DFT results

alpha-Al2O3, La_Al, N↑ − N↓ equivalent to 2 μB at q = +2 and 1 μB at q = +1 | DD-r2SCAN (remark: the carrier changes its orbital on the way; such barriers missed their lab check, and real ones can be far lower) | Marcus capture barrier (hole capture at charge +1) 0.01 eV
4H-SiC, (Be_Si + Mg_Si) complex, hh configuration (hexagonal Si site + hexagonal Si site), total magnetic moment 2 μB for q = 0 and 1 μB for q = -1, metastable configuration for q = -1 | DFT (r2SCAN) (remark: the spin is unsure; such barriers missed their lab check, and real ones can be far lower) | Marcus capture barrier (hole capture at charge -1) 0.06 eV
diamond cubic Si (Fd-3m), Au on Si's site next to Ge on Si's site, net spin 2 μB at charge +1 and 3 μB at charge 0 | DFT (r2SCAN) (remark: the spin is unsure; such barriers missed their lab check, and real ones can be far lower) | Marcus capture barrier (electron capture at charge +1) 1.89 eV | Marcus capture barrier (hole capture at charge 0) 0.02 eV
hexagonal La2O3 (P-3m1), Si on La's site, net spin 1 μB at charge 0 and 0 μB at charge -1, in a metastable form at charge 0 | hybrid DFT (HSE06) (remark: one charge is never the lowest (negative U); the host also self-traps holes; such barriers missed their lab check, and real ones can be far lower) | Marcus capture barrier (hole capture at charge -1) 0.93 eV
beta-Ga2O3 (C2/m), Ca on Ga's site next to a vacancy of Ga, on the Ga site with 4 O neighbours at a mean 1.84 Å and the Ga site with 4 O neighbours at a mean 1.84 Å, net spin 3 μB at charge +3 and 4 μB at charge +2 | hybrid DFT (HSE06) (remark: it has rearranged away from the named sites; the same atoms are lower as another defect; the spin is unsure; one charge is never the lowest (negative U); one vibration describes it poorly; the host also self-traps holes; from an extrapolated curve; such barriers missed their lab check, and real ones can be far lower) | Marcus capture barrier (hole capture at charge +2) 0.68 eV
Si2N2O (Cmc21, orthorhombic), P_Si, N↑ − N↓ equivalent to 0 μB at q = -1 and 1 μB at q = -2 | DD-r2SCAN (remark: it has rearranged away from the named sites; one charge is never the lowest (negative U); one vibration describes it poorly; from an extrapolated curve; such barriers missed their lab check, and real ones can be far lower) | Marcus capture barrier (electron capture at charge -1) 0.25 eV